Computed values

Within LAK ΔSCF on r2SCAN geometries, an O atom (of a hydroxyl; neighbours Zn at 2.08 Å (which has 4 O), In at 2.22 Å (6 O), Zn at 2.26 Å (5 O); H at 0.969 Å; 0.97 Å from the defect) at interstitial H (charge -1; as a hydroxyl; nearest metals Zn at 2.4 Å, Zn at 2.5 Å, In at 2.6 Å, Zn at 3.0 Å and Ga at 3.4 Å) in InGaZnO$_{4}$ in the amorphous phase (remark: a learned potential made the glass; metals trap two of the electrons, and in HSE06 such forms are almost never as stable as charge +1; without the cell's charged background, about 0.2 eV higher per unit of positive charge) is found to have a ΔBE(O 1s) relative to the O mean in the defect-free film of 1.27 eV. Within LAK + defect scattering theory, off-center N on Ru's site in Ru (P63/mmc) is found to have an isotropic average of the dilute-limit defect resistivity per at.% of 9.05 μΩ cm per at.%. Within RPBE at r2SCAN's lattice, F in an interstitial position ($\mathrm{F_{i}}$) in GaN (gallium nitride) (charge +1, C1 symmetry, local vibrational mode: the highest of 2, mainly a stretch of N-F) (remark: may lie within the host's longitudinal optical band) is found to have a harmonic vibrational frequency of 740 cm⁻¹. the reaction Ir(acac)(CO)2* + O* → Ir(CH3C(O)CC(CH3)O)(CO)2* + OH* on Ir(211) (acac: acetylacetonate) was studied in harmonic transition-state theory on r2SCAN+rVV10//rev-vdW-DF2 (remark: the same calculation in rev-vdW-DF2 missed its lab check on barriers), where its 200 °C forward rate constant per site at unit coverages, log10(k/s⁻¹) equals -10.3, its 300 °C forward rate constant per site at unit coverages, log10(k/s⁻¹) equals -6.2, its 400 °C forward rate constant per site at unit coverages, log10(k/s⁻¹) equals -3.4 and its lg(k$_{rev}$/s⁻¹) at 300 °C, site-normalised, unit coverages equals -7.7. Within transition-state theory on optB88-vdW//r2SCAN+rVV10, tetrakis(tert-butoxo)hafnium adsorbed on a full inhibitor layer of butanethiol (bound by BuSH + OH* → C4H9S* + H2O; 3.3 per nm²) on a-HfO$_{2}$ slab with 6.7 surface OH per nm² (cell footprint 1.19 nm², gas pressure set to 10 Pa) (remark: not checked against measurements; crowded by its periodic images; one patch of a glass that a learned potential made; with estimated vibrations) is found to have a common logarithm of the fraction of sites occupied by the intact molecule at equilibrium at 250 °C, disregarding reactions of -3.2. The reaction BuSH → SBu* + H* (by S-H scission, with the H going to the surface's O; BuSH = butanethiol) on W(110), with half a layer of O in threefold hollows (2×1) (1.13 nm² cell) was studied in optB88-vdW//r2SCAN+rVV10 (remark: r2SCAN+rVV10 missed its lab check on barriers), where its activation energy E$_{a}$ referenced to the adsorbed state equals 0.47 eV and its apparent barrier (transition state vs. separated reactants) equals -0.87 eV. Al$_{2}$O$_{3}$ (alumina) (#167) (corundum phase, strained along the (11-20) normal, zero transverse strain) was studied in r2SCAN, where its volumetric strain at a tensile strain of 1.2% equals 1.2 %, its volumetric strain at a tensile strain of 3% equals 3.0 %, its volumetric strain at a tensile strain of 6% equals 6.0 %, its volumetric strain at a tensile strain of 9% equals 9.0 % and its volumetric strain at a tensile strain of 12% equals 12.0 %. Within ωB97M-V//ωB97X-D3(BJ), the gas-phase dissociative ionization e⁻ + YCl3(NH3) → YCl3 + NH3⁺ + 2 e⁻ (remark: not checked against measurements) is found to have a minimum energy thermochemically required for the reaction at 0 K of 11.58 eV. Within r2SCAN, vacancy-compensated Ca-doped Pca2₁ HfO$_{2}$, Ca on 3.12% of cation sites and vacancies on 1.56% of O sites ((001) layer biaxially strained by +2%, one Hf$_{31}$CaO$_{63}$ quasirandom cell, no configurational averaging) (remark: not checked against measurements) is found to have a calculated VBM–CBM gap (counting any defect levels) of 4.11 eV. Within PBE0-D3(BJ)//ωB97X-D3(BJ), the gas-phase dissociative electron attachment e⁻ + Al(dmae) → Al + dmae⁻ (dmae: 2-dimethylaminoethoxo) (remark: not checked against measurements) is found to have a minimum energy thermochemically required for the reaction at 0 K of 3.45 eV. The reaction Cl* + SiMe3(NMe2) → NMe2* + SiMe3Cl (SiMe3(NMe2) = (dimethylamino)trimethylsilane) on Cl-passivated Si(100)-2×1 with each dimer atom bonded to one Cl (simulation cell cross-section 1.18 nm²) was studied in optB88-vdW//r2SCAN+rVV10 (remark: not checked against measurements), where its final-state energy with products adsorbed, relative to reactants at infinite separation equals -0.69 eV, its ΔE$_{r}$ for non-interacting reactants going to non-interacting products equals -0.30 eV and its desorption energy of the gaseous by-product equals 0.38 eV. wurtzite GaN with Yb on 25% of the cation sites (stress-free, one quasi-random Ga36Yb12N48 cell) was studied in PBEsol (remark: not checked against measurements), where its square of the thickness-mode electromechanical coupling factor k$_{t}$ equals 7.9 %.